- Cr3PdN (chromium palladium nitride) (Pm-3m): DFT-LDA volume 10.7 Å³ per atom
- Na2TiSe3 (Imm2), on the lattice of Ag2TiSe3: mTASK computed smallest direct gap 2.712 eV
- Mg3ZnNi2In3 intermetallic (P-62m): MACE-MPA-0 (machine-learned potential) energy of formation -0.08 eV per atom
- NbRu2Ge (niobium ruthenium germanide) (Fm-3m): TM density of states within about 0.2 eV of the Fermi level 1.454 states/eV per atom, mean Fermi velocity 1.829 10⁵ m/s
- YScIn2N4 (yttrium scandium indium nitride) (R3m), under uniaxial strain of -2% in the [0001] direction: HSE computed band gap 2.29 eV
- ScInGa2N4 (scandium indium gallium nitride) (C2/m), using the ScInAl2N4 cell parameters: HISS computed band gap 3.68 eV
- Cs2VI3F (Immm): HSE lowest optical phonon at the zone centre (negative if imaginary) 27.66 cm⁻¹
- MgCo2Al3 (P4/mmm): SCAN density of states within about 0.2 eV of the Fermi level 0.422 states/eV per atom
- half-Heusler NbRhSn: PET-OMAD-S (machine-learned potential) longitudinal speed of sound in a polycrystal 5.184 km/s, transverse speed of sound in a polycrystal 2.736 km/s, elastic Debye temperature 340.5 K
- Ba5SeS3Te (Cm): r²SCAN+D4 (remark: doubtful) hole mass (harmonic mean over directions) 0.593 m_e
- Mn8C3N (C2/m): PET-OMat-S (machine-learned potential) volume 9.7 Å³ per atom
- YPdCdGe2 (yttrium palladium cadmium germanide) (I-4m2): BEEF-vdW energy of formation -0.48 eV per atom